DFT results

compound	space group	case	theory	calculated minimum direct energy gap [eV]
RbK2TlBr4	P2/m	+3.6% biaxial strain in the (001) plane	TASK	5.848
KLaSe2	R-3m	on the lattice of RbLaSe2	PBE0@PBE	4.242